MgAg4Sb (C2/m) by r²SCAN → Fermi-level density of states 0.25 per eV per atom
Pt6ZnAl (P4/mmm) by r²SCAN → platinum 5d occupation number per atom 9.0, DOS-weighted average of E − E_F over occupied Pt 5d states -3.48 eV, zinc 3d occupation number per atom 10, DOS-weighted average of E − E_F over occupied Zn 3d states -7.07 eV, aluminum 3p occupation number per atom 2.1, DOS-weighted average of E − E_F over occupied Al 3p states -5.05 eV
Pd5AgAu4 (P4/mmm) by r²SCAN → CIELAB lightness L* 80, colour parameter a* 1, CIE b* 6, chroma (C*_ab) 6
Ba2MgAl2Sb4 (C2/m) by r2SCAN+rVV10 → DOS-weighted average of E − E_VBM over occupied Sb 5p states -2.55 eV
Ga1 Pt4 Si3 Sr2 (P-4m2) by r²SCAN → hyperbolic bandwidth 0.00 eV, average interband ε₂ between 800 and 2500 nm 40
Fe1 N2 Ti4 (Cmcm) by r²SCAN → average net Bader charge per Ti atom 1.41 e, average net Bader charge per Fe atom -1.95 e, average net Bader charge per N atom -1.84 e
Cs1 K1 S1 Si1 Te2 (P-1) by r2SCAN+rVV10 → magnitude of C_Q(K) 0.960 MHz, highest K NQR frequency 0.522 MHz, zz component of the Si electric-field-gradient tensor in its principal axis system -2.31 ×10²¹ V/m², Si quadrupolar asymmetry parameter η_Q 0.95, zz component of the S electric-field-gradient tensor in its principal axis system -13.2 ×10²¹ V/m², S quadrupolar asymmetry parameter η_Q 0.53
Rb(H2SO4)(HSO4) (P21/c) by r²SCAN → oxygen 2p occupation number per atom 4.9, DOS-weighted average of E − E_VBM over occupied O 2p states -2.85 eV
Ni1 Ru1 (Pmmn) by r²SCAN → volume per atom 12.1 Å³ per atom
SrAg2Sn2 (I4/mmm) by r²SCAN → spectral reflectance R(λ) at 450 nm 52 %, spectral reflectance R(λ) at 550 nm 43 %, spectral reflectance R(λ) at 633 nm 38 %, spectral reflectance R(λ) at 650 nm 37 %
Br1 Cl3 Cs2 Cu1 (I4mm) by r2SCAN+U+rVV10 → Néel temperature 23 K, mean-field critical temperature 68 K, paramagnetic Curie–Weiss temperature -104 K, spin wave (SW) bandwidth W_SW 35 meV, maximum magnon propagation speed 19 km s⁻¹
Cl2 I1 O2 Rb1 (Cmcm) by r2SCAN+rVV10 → a-axis hole effective mass 4.2 m₀, b-axis hole mass m_h,b 4.5 m₀, m_h* along c 13 m₀
O9 Sr3 Ti2 V1 (C2/m) by r2SCAN+U → elastic stiffness C44 114 GPa, elastic stiffness C55 120 GPa, elastic stiffness C66 116 GPa, elastic stiffness C15 7.7 GPa, elastic stiffness C25 1.6 GPa, elastic stiffness C35 2.4 GPa
Al1 Ba2 O6 U1 (Fm-3m) by r2SCAN+U → U-site μ_spin magnitude (incl. SOC) 0.83 μ_B
Sr5 Zn1 (C2/m) by r²SCAN → μ_0M 0.002 T, spin polarisation at the Fermi level 8 %
Ba1 Np3 O12 Tl2 (C2/m) by r2SCAN+U → formation energy per atom -2.48 eV per atom